Simulation summary

Task: estimate the PW6B95-D3(BJ)//ωB97X-D3(BJ) result for the gas-phase ligand exchange WOCl4 + Al(N(CH3)2)3 → WO(N(CH3)2)Cl3 + Al(N(CH3)2)2Cl (remark: not checked against measurements).
Answer: enthalpy of the singlet transition state for step 2 of 2 relative to the separated reactants at 298 K -113.3 kJ/mol

Q: What does r2SCAN-D4//ωB97X-D3(BJ) give for the gas-phase ligand exchange TiCpCl3 + AlH3 → TiHCpCl2 + AlH2Cl (remark: not checked against measurements)?
A: The enthalpy of the singlet transition state for step 2 of 2 relative to the separated reactants at 298 K is -74.7 kJ/mol.

Q: What does PBE0-D3(BJ)//ωB97X-D3(BJ) give for the gas-phase reaction Hf(CH3O)(MeCp)2(CH3) + cyclo[NHSiH2NHSiH2] → Hf(NHSiH2NHSiH2OCH3)(MeCp)2(CH3) (second reactant: a molecular model of a silazane ring of two Si; surface modeled: silicon nitride) (remark: not checked against measurements; a structure keeps a stray imaginary mode)?
A: The enthalpy of the singlet transition state for step 1 of 2 relative to the separated reactants at 298 K is -9.9 kJ/mol.

Q: What does PW6B95-D3(BJ)//ωB97X-D3(BJ) give for the gas-phase formation of BHBr2 and BH2Br from BBr3 and BH3 via ligand exchange (remark: not checked against measurements)?
A: The enthalpy of the singlet transition state for step 2 of 2 relative to the separated reactants at 298 K is -29.6 kJ/mol.

Task: estimate the ωB97M-V//ωB97X-D3(BJ) result for the gas-phase reaction RhCl(CO)2 + N2H4 → Rh(NH2NH)(CO)2 + HCl (remark: this method missed its lab check on activation energies).
Answer: enthalpy of the singlet transition state for step 1 of 2 relative to the separated reactants at 298 K -55.5 kJ/mol

Q: What does CCSD(T)//ωB97X-D3(BJ) give for the gas-phase insertion MoO2Br2 + SiH2 → MoO2(SiH2Br)Br (remark: the same calculation in ωB97M-V missed its lab check on activation energies; its basis overbinds saddles with such heavy atoms, so the barrier is probably too low)?
A: The enthalpy of the singlet transition state for step 2 of 2 relative to the separated reactants at 298 K is -156.4 kJ/mol.

Q: What does PBE0-D3(BJ)//ωB97X-D3(BJ) give for the gas-phase formation of TiClI3 and TiCl3I from TiI4 and TiCl4 via ligand exchange (remark: not checked against measurements)?
A: The enthalpy of the singlet transition state for step 1 of 2 relative to the separated reactants at 298 K is 10.3 kJ/mol.

Q: What does PW6B95-D3(BJ)//ωB97X-D3(BJ) give for the abstraction reaction RhCl(PF3)2 + SiH3 → Rh(PF3)2 + SiH3Cl in the gas phase (remark: the same calculation in ωB97M-V missed its lab check on activation energies; the saddle lies below the separated products; part of the path wasn't followed, so the barrier may be higher)?
A: The transition-state enthalpy at 298 K (relative to the separated reactants, doublet path) is -157.0 kJ/mol.

Task: estimate the CCSD(T)//ωB97X-D3(BJ) result for the gas-phase formation of Pt(SiH3)Cl(CO)2 and HCl from PtCl2(CO)2 and SiH4 by silylation (remark: not checked against measurements; its basis overbinds saddles with such heavy atoms, so the barrier is probably too low).
Answer: enthalpy of the singlet transition state for step 2 of 2 relative to the separated reactants at 298 K 87.9 kJ/mol

Task: estimate the PBE0-D3(BJ)//ωB97X-D3(BJ) result for the gas-phase ligand exchange Ir(acac)(cod) + BH3 → IrH(cod) + BH2OC(CH3)(CHC(CH3)(O)) (acac: acetylacetonate, cod: 1,5-cyclooctadiene) (remark: not checked against measurements).
Answer: enthalpy of the singlet transition state for step 2 of 2 relative to the separated reactants at 298 K -59.3 kJ/mol

Task: estimate the ωB97M-V//ωB97X-D3(BJ) result for the gas-phase ligand exchange Cu(acac)2 + AlH(CH3)2 → CuH(acac) + Al(acac)(CH3)2 (acac: acetylacetonate) (remark: not checked against measurements).
Answer: transition-state enthalpy at 298 K (relative to the separated reactants, doublet path, step 1 of 2) -104.8 kJ/mol

Task: estimate the CCSD(T)//ωB97X-D3(BJ) result for the gas-phase abstraction RhCl(CO)2 + H → Rh(CO)2 + HCl (remark: the same calculation in ωB97M-V missed its lab check on activation energies; the saddle lies below the separated products; part of the path wasn't followed, so the barrier may be higher; its basis overbinds saddles with such heavy atoms, so the barrier is probably too low).
Answer: transition-state enthalpy at 298 K (relative to the separated reactants, doublet path) -112.5 kJ/mol